Relaxed structures from a DFT study of the aqueous cleavage of the Si-O bond of SiF3-OSi(OH)3 (a cluster model of SiO2) by water (helped by acetic acid); 3 further explicit waters

They can include metastable forms and fragments. Learned potentials proposed many of the starting structures.

The reactants' complex (2 C, 3 F, 15 H, 10 O and 2 Si atoms, singlet), relaxed in B3LYP-D4 in a continuum of water:
32
pbc="F F F"
O 2.83 -1.254 -0.633
Si 1.45 -1.147 0.249
O 1.795 -1.51 1.783
O 0.348 -2.113 -0.428
O 0.895 0.406 0.138
Si 0.933 1.941 -0.212
F 2.398 2.428 -0.578
F 0.02 2.336 -1.443
F 0.457 2.829 1.01
O -0.218 -1.691 3.509
C -2.127 1.341 2.593
C -2.1 0.368 1.452
O -2.139 0.921 0.254
O -2.012 -0.85 1.606
O -0.24 0.2 -3.686
O -1.636 -0.819 -1.661
O 2.44 0.016 -3.127
H 3.676 -0.997 -0.234
H 1.058 -1.598 2.455
H -0.431 -1.701 -0.891
H -0.98 -1.439 2.938
H -0.393 -2.606 3.781
H -2.546 2.308 2.291
H -2.688 0.914 3.434
H -1.087 1.497 2.923
H -2.014 0.231 -0.473
H 0.723 0.15 -3.459
H -1.161 -0.421 -2.448
H -2.376 -1.336 -2.014
H -0.426 1.149 -3.763
H 2.676 -0.434 -2.288
H 2.872 0.882 -3.078

The products' complex (2 C, 3 F, 15 H, 10 O and 2 Si atoms, singlet), relaxed in B3LYP-D4 in a continuum of water:
32
pbc="F F F"
O 0.733 1.206 0.447
Si 0.298 0.334 1.782
O 1.139 -1.063 1.782
O 0.752 1.122 3.139
O -1.313 0.111 1.794
Si -3.117 2.209 1.655
F -3.713 1.173 2.703
F -1.744 2.8 2.206
F -4.125 3.446 1.792
O -1.197 0.971 -1.389
C 4.019 -1.135 -2.213
C 2.934 -0.764 -1.251
O 2.177 -1.591 -0.731
O 2.836 0.528 -1.017
O -0.537 -1.64 -1.584
O -2.31 -1.961 0.483
O -3.158 1.764 0.136
H 0.048 1.255 -0.274
H 1.512 -1.335 0.912
H 0.245 1.905 3.4
H -1.027 0.013 -1.589
H 2.056 0.752 -0.418
H 3.696 -0.841 -3.226
H 4.202 -2.215 -2.189
H 4.939 -0.578 -1.985
H -2.176 -2.797 0.954
H 0.402 -1.679 -1.307
H -0.592 -2.148 -2.408
H -1.69 -1.989 -0.283
H -1.705 -0.684 1.329
H -1.177 1.444 -2.235
H -2.405 1.389 -0.415

An intermediate (2 C, 3 F, 15 H, 10 O and 2 Si atoms, singlet), relaxed in B3LYP-D4 in a continuum of water:
32
pbc="F F F"
O -0.159 2.203 -1.679
Si -1.073 1.849 -0.349
O -2.214 2.965 -0.03
O -1.783 0.426 -0.757
O -0.197 1.733 0.993
Si 1.239 1.254 1.669
F 0.419 0.708 3.077
F 2.006 2.354 2.611
F 2.153 1.796 0.34
O 0.039 -2.304 0.774
C 2.009 -2.005 -2.94
C 1.024 -0.969 -2.501
O 0 -1.236 -1.865
O 1.354 0.265 -2.824
O -2.161 0.047 3.308
O -2.26 -1.326 1.17
O 1.811 -0.307 1.466
H 0.458 2.952 -1.634
H -2.885 3.16 -0.7
H -1.187 -0.199 -1.255
H 0.676 -1.633 1.123
H 0.729 0.943 -2.439
H 2.875 -1.961 -2.258
H 2.373 -1.787 -3.954
H 1.562 -3.005 -2.89
H -1.323 -1.78 1.073
H -2.258 -0.806 2.066
H -1.217 0.33 3.307
H -2.249 -0.63 0.447
H -2.282 -0.466 4.122
H 0.089 -2.181 -0.197
H 2.434 -0.39 0.728

An intermediate (2 C, 3 F, 15 H, 10 O and 2 Si atoms, singlet), relaxed in B3LYP-D4 in a continuum of water:
32
pbc="F F F"
O 1.45 1.808 2.959
Si 0.674 1.299 1.614
O 1.437 2.084 0.417
O 0.826 -0.322 1.398
O -0.906 1.651 1.708
Si -2.408 1.915 1.136
F -3.504 0.727 1.342
F -2.965 2.685 2.506
F -2.63 3.27 0.258
O -1.693 -1.423 -0.64
C 2.835 -2.093 -2.657
C 1.865 -1.504 -1.679
O 2.317 -1.449 -0.444
O 0.743 -1.098 -1.995
O 0.09 1.624 -1.902
O -1.212 -1.932 2.053
O -2.093 1.095 -0.496
H 1.201 1.432 3.816
H 1.05 2.008 -0.489
H 1.671 -1.014 0.196
H -0.801 -1.396 -1.05
H -1.547 -1.729 0.283
H 3.157 -3.085 -2.305
H 3.731 -1.454 -2.701
H 2.381 -2.171 -3.652
H 0.092 -0.921 1.698
H 0.344 0.701 -2.116
H 0.139 2.128 -2.729
H -1.006 -2.802 2.43
H -1.886 -1.547 2.636
H -1.992 0.071 -0.518
H -1.359 1.443 -1.077

An intermediate (2 C, 3 F, 15 H, 10 O and 2 Si atoms, singlet), relaxed in B3LYP-D4 in a continuum of water:
32
pbc="F F F"
O 1.412 -2.544 0.391
Si 2.002 -1.034 0.213
O 2.644 -0.937 -1.291
O 3.224 -0.745 1.261
O 0.809 0.066 0.414
Si 0.41 1.269 1.582
F 2.011 1.59 1.995
F -0.141 2.543 2.518
F 0.236 0.168 2.851
O -0.429 -2.453 2.401
C -1.305 0.613 -3.927
C -0.674 0.825 -2.588
O -0.212 1.907 -2.217
O -0.65 -0.252 -1.826
O 0.553 2.524 0.19
O -1.364 1.013 1.086
O -2.247 -1.339 0.697
H 0.769 -2.668 1.13
H 2.11 -1.227 -2.046
H 3.169 0.117 1.712
H -0.2 -1.596 2.814
H -0.554 -3.087 3.124
H -2.333 0.244 -3.789
H -0.747 -0.165 -4.471
H -1.311 1.546 -4.502
H -0.184 -0.079 -0.958
H 0.269 2.252 -0.745
H 0.179 3.401 0.375
H -1.72 0.056 0.916
H -2.017 1.494 1.622
H -1.678 -1.897 1.28
H -2.03 -1.606 -0.211

An intermediate (2 C, 3 F, 15 H, 10 O and 2 Si atoms, singlet), relaxed in B3LYP-D4 in a continuum of water:
32
pbc="F F F"
O -2.426 -0.083 2.825
Si -1.272 0.6 1.912
O -1.808 1.859 1.003
O -0.098 1.028 2.933
O -0.703 -0.48 0.769
Si -1.622 -1.951 -0.144
F -1.671 -2.759 1.316
F -3.005 -1.066 0.208
F -2.477 -3.126 -0.96
O -1.986 1.558 -1.692
C 3.555 0.347 -1.509
C 2.318 -0.311 -0.988
O 1.996 -1.433 -1.573
O 1.64 0.175 -0.068
O -1.503 -0.936 -1.689
O -0.062 -2.561 -0.561
O 2.078 2.108 1.837
H -3.152 -0.522 2.353
H -2.131 2.666 1.434
H 0.708 1.501 2.579
H -1.28 2.052 -2.138
H -1.921 1.805 -0.738
H 3.43 0.548 -2.585
H 3.756 1.28 -0.971
H 4.406 -0.344 -1.401
H 0.24 -0.309 0.422
H -1.686 0.082 -1.695
H -0.755 -1.117 -2.281
H 0.238 -3.278 0.016
H 1.161 -1.866 -1.155
H 2.08 1.526 1.044
H 1.954 3.007 1.496
